| Crystal | Symmetry | Case | Functional | Remark | Result |
|---|---|---|---|---|---|
| Sb4Se3S3 | P21/m | - | r²SCAN and r²SCAN+rVV10 | - | highest polar longitudinal frequency 328 cm-1 |
| CaMgAg | Pnma | - | r2SCAN | - | resistivity rise at 300 K 0.36 % per K; resistivity at 77 K 2.1 μΩ cm; resistivity of 8nm wire along best of three axes at 300 K 20 μΩ cm; current weighted mean free path at 300 K 13 nm; Drude lifetime at 300 K 18 fs; electronic thermal conductivity by Wiedemann Franz at 300 K 60 W/(m K) |
| Ba3In4O9 | R32 | electrons | r²SCAN+SOC | - | Seebeck coefficient at 600 K (doping 1e+18 per cm³) -420 μV/K; Seebeck coefficient at 600 K (doping 1e+19 per cm³) -228 μV/K; Seebeck coefficient at 600 K (doping 1e+20 per cm³) -79 μV/K |
| LaNi2Al3 | Cmcm | - | r2SCAN | - | electron phonon coupling lambda 0.22; three lowest branches share of lambda 21 %; superconducting temperature 0.00 K; superconducting temperature anisotropic 0.00 K; Sommerfeld coefficient with phonon enhancement 7.4 mJ/(K² mol of formula units); states of both spins at Fermi level 0.43 per eV per atom |
| CsW3Cl9 | P-3 | - | r²SCAN+U+rVV10 | - | mean phonon frequency (Cs) 56 cm-1; mean phonon frequency (W) 131 cm-1; mean phonon frequency (Cl) 209 cm-1 |
| HfZrTiNi3PdAs4 | Pm | - | HSE06+SOC | - | undoped Seebeck coefficient (300 K) -5 μV/K; undoped Seebeck coefficient (600 K) -9 μV/K; undoped Seebeck coefficient (900 K) -13 μV/K |
| NbS4 | C2/c | electrons | r²SCAN+SOC | The undoped crystal's own electrons and holes change the coefficient by 10 μV/K or more up to 10¹⁸ per cm³ at 900 K, and the second set's often at heavier doping and lower temperature too. Those values hang on the gap, and on giving electrons and holes the same relaxation time. r2SCAN usually makes a gap too narrow | Seebeck coefficient at 900 K (doping 1e+18 per cm³) -481 μV/K; Seebeck coefficient at 900 K (doping 1e+19 per cm³) -533 μV/K; Seebeck coefficient at 900 K (doping 1e+20 per cm³) -340 μV/K; Seebeck coefficient at 900 K (doping 1e+21 per cm³) -156 μV/K |
| LiSrNiF6 | P-31c | - | r²SCAN+U | without LO-TO splitting | highest zone-center phonon frequency 577 cm-1 |
| Ba3HfZr2O9 | P-3m1 | at 300 K | r2SCAN | - | cubic forces at classical thermal displacements percent of harmonic 14; four phonon percent of heat carrying phonons scattering 18; tunnelling percent of conductivity 15 |
| InAlRuO6 | P-31c | at 300 K | r2SCAN | - | median free path (heat carriers) 46 nm; median speed (heat carriers) 3.3 km/s; median lifetime (heat carriers) 13 ps |
| ordered ZrSb0.5P0.5 | P63/mmc | - | PBEsol+SOC | - | plasma energy 2.3 eV; root mean square Fermi speed 0.41 ×10⁶ m/s; coupling weighted logarithmic mean phonon energy 19 meV; coupling weighted root mean square phonon energy 25 meV; lambda times mean square phonon energy 82 meV²; phonon energy below which half of lambda lies 21 meV |
| BaGe2P2 | P42mc | - | r2SCAN | - | electronic permittivity 10.9; ionic permittivity 7.55; refractive index 3.29; birefringence 0.137; reflectance below the gap 0.285; electronic polarisability 22.9 Å³ per formula unit |
| CsTmS2 | R-3m | - | HSE06 | - | electronic permittivity 4.53; refractive index 2.13; birefringence 0.097; reflectance below the gap 0.130; electronic polarisability 14.3 Å³ per formula unit |
| Ca2Ga2GeO7 | P21 | - | r2SCAN | signs depend on the cell's orientation | second-harmonic coefficient (d22) 0.50 pm/V; second-harmonic coefficient (d23) -0.38 pm/V; second-harmonic coefficient (d14) 0.20 pm/V; second-harmonic coefficient (d16) 0.18 pm/V |
| Sc2Se3 (scandium(III) selenide) | P21/m | at 300 K | r²SCAN+rVV10 | - | lattice thermal conductivity (a) 3.2 W/(m K); lattice thermal conductivity (b) 5.9 W/(m K); lattice thermal conductivity (c) 2.9 W/(m K) |
| SrMgNiF6 | P-31c | - | r²SCAN+U | - | calculated band gap 5.54 eV |
| AgAl5Se8 | P-42m | holes in the valence band | HSE06+SOC | - | Seebeck coefficient at 900 K (doping 1e+18 per cm³) 725 μV/K; Seebeck coefficient at 900 K (doping 1e+19 per cm³) 527 μV/K; Seebeck coefficient at 900 K (doping 1e+20 per cm³) 329 μV/K; Seebeck coefficient at 900 K (doping 1e+21 per cm³) 135 μV/K |
| In2AlN3 | Cmc21 | at 300 K | r2SCAN | - | frequency below which heat is carried in 100 nm grains (50%) 99 cm-1; frequency below which heat is carried in 100 nm grains (90%) 174 cm-1 |
| SmRu2B2 | Fddd | - | r2SCAN | - | root mean square Fermi speed 0.37 ×10⁶ m/s; coupling weighted logarithmic mean phonon energy 18 meV; coupling weighted root mean square phonon energy 32 meV; lambda times mean square phonon energy 380 meV²; phonon energy below which half of lambda lies 15 meV; highest phonon energy 95 meV |
| Fe6Ga | R-3m | - | PBEsol | - | resistivity at 300 K (a) 26 μΩ cm; resistivity at 300 K (c) 35 μΩ cm |
| Cu2ZnIn2S5 | Cm | at 300 K | r2SCAN | - | lattice thermal conductivity within one 100 nm grain (a) 3.1 W/(m K); lattice thermal conductivity within one 100 nm grain (b) 4.2 W/(m K); lattice thermal conductivity within one 100 nm grain (c) 3.0 W/(m K) |
| V4Mo2O13 | P1 | - | r²SCAN+U and HSE06 | - | largest longitudinal e 0.83 C/m²; largest longitudinal d 8.3 pC/N; largest shear d 11.3 pC/N; size of hydrostatic d 3.7 pC/N; largest longitudinal g 77.7 mV m/N; largest thickness coupling k2 5.0 % |
| calcium scandium germanate garnet | - | - | r2SCAN | - | mean electronic permittivity 3.54 |
| CuAu-ordered copper aluminium diselenide | - | - | r²SCAN+rVV10 and r²SCAN | - | mean longitudinal polar phonon 38 meV |
| Cs2CaThTe4 | P2/m | - | r²SCAN+rVV10 | - | rms displacement at 298 K (Cs, a) 0.163 Å; rms displacement at 298 K (Cs, b) 0.159 Å; rms displacement at 298 K (Cs, c) 0.135 Å; rms displacement at 298 K (Ca, a) 0.114 Å; rms displacement at 298 K (Ca, b) 0.121 Å; rms displacement at 298 K (Ca, c) 0.129 Å |
| C2H14Mn2N2O10P2 | P1 | - | r²SCAN+U+rVV10 | - | polar well depth upper bound 18.9 meV/atom; non-polar reference's energy above the crystal 18.9 meV/atom |
| NaBa4B3N6 | Im-3m | - | r2SCAN | - | mean phonon frequency (Na) 174 cm-1; mean phonon frequency (Ba) 90 cm-1; mean phonon frequency (B) 752 cm-1; mean phonon frequency (N) 457 cm-1 |
| Ag2AlBS4 | I-4 | - | HSE06 | - | electronic permittivity 5.70; refractive index 2.39; birefringence 0.088; reflectance below the gap 0.168; electronic polarisability 21.7 Å³ per formula unit |
| BaSr2O3 | Immm | holes in the valence band | HSE06+SOC | - | Seebeck coefficient at 600 K (doping 1e+18 per cm³) 762 μV/K; Seebeck coefficient at 600 K (doping 1e+19 per cm³) 564 μV/K; Seebeck coefficient at 600 K (doping 1e+20 per cm³) 365 μV/K; Seebeck coefficient at 600 K (doping 1e+21 per cm³) 160 μV/K |
| CuMgZn2Se4 | I-42m | at 300 K | r2SCAN | - | cubic forces at classical thermal displacements percent of harmonic 25; four phonon percent of heat carrying phonons scattering 18; tunnelling percent of conductivity 1 |
| barylite (BaBe2Si2O7) | Pnma | at 600 K | r2SCAN | - | lattice thermal conductivity within one 100 nm grain (a) 2.5 W/(m K); lattice thermal conductivity within one 100 nm grain (b) 2.5 W/(m K); lattice thermal conductivity within one 100 nm grain (c) 2.7 W/(m K) |
| Ag5CuF8 | I-4 | - | r²SCAN and HSE06 | - | largest shear thickness coupling k2 2.2 %; largest clamped film e31f 0.53 C/m²; largest harvesting figure 1.2 GPa |